Q: What does r²SCAN+rVV10 give for W(110) on ZrO2(100) (polar orthorhombic hafnia structure)?
A: The interlayer distance at the interface is 1.45 angstrom.